a photodiode's simulation (drift-diffusion, with HSE06's gap and AMSET on r2SCAN's bands) predicts that the calcium bismuth oxide Ca4Bi6O13 (Amm2) has a photodetector bandwidth of 1.82 GHz, a bandwidth-efficiency product of 1.82 GHz, a J_sat of 309.2 A/cm² and a quantum efficiency under 355 nm illumination of 100 %. a photodiode's simulation (drift-diffusion, with HSE06's gap and carriers and r2SCAN's spectrum) gives Ga2 Ge1 N4 Zn1 (I-42m) (remark: for evenly absorbed light, since the calculation absorbs none) a photodetector bandwidth of 54.30 GHz and a J_sat of 23099.7 A/cm². a photodiode's simulation (drift-diffusion, with HSE06's gap and AMSET on r2SCAN's bands) gives Nb3Se5Br7 (P21/m) a photodetector bandwidth of 0.38 GHz, a bandwidth-efficiency product of 0.38 GHz, a J_sat of 17.5 A/cm² and a quantum efficiency under 355 nm illumination of 100 %. a photodiode's simulation (drift-diffusion, with HSE06's gap and carriers and r2SCAN's spectrum) gives the tin iridium telluride SnIrTe (P21/c) a photodetector bandwidth of 32.76 GHz, a bandwidth-efficiency product of 32.76 GHz and a J_sat of 10234.1 A/cm². a photodiode's simulation (drift-diffusion, with HSE06's gap and AMSET on r2SCAN's bands) gives the cadmium beryllium selenide CdBeSe2 (Pna21) (remark: for evenly absorbed light, since the calculation absorbs none) a photodetector bandwidth of 18.65 GHz and a J_sat of 4619.5 A/cm². a photodiode's simulation (drift-diffusion from r2SCAN+U and HSE06, with an input set by hand) gives RaNiS2 (Cmcm) (wavelength: 430, thickness: 400, diameter: 20, bias: 0.8, gap: HSE06, bands: semilocal, electron mobility: 26) (remark: with an input set by hand) a photodetector bandwidth of 9.20 GHz, a quantum efficiency under 430 nm illumination of 100 %, a bandwidth-efficiency product of 9.16 GHz and a J_sat of 1831.3 A/cm². a photodiode's simulation (drift-diffusion, with HSE06's gap and AMSET on r2SCAN's bands) gives pyrite-type SnO2 a photodetector bandwidth of 7.43 GHz, a bandwidth-efficiency product of 7.43 GHz, a J_sat of 725.5 A/cm² and a quantum efficiency under 248 nm illumination of 100 %. a photodiode's simulation (drift-diffusion from r2SCAN and HSE06, with an input set by hand) predicts that ilmenite-type MgSnO3 (R-3) (wavelength: 213, thickness: 1200, diameter: 40, bias: 3, gap: HSE06, bands: semilocal, electron mobility: 85) (remark: with an input set by hand) has a photodetector bandwidth of 13.46 GHz, a quantum efficiency under 213 nm illumination of 100 %, a bandwidth-efficiency product of 13.46 GHz and a J_sat of 1418.8 A/cm².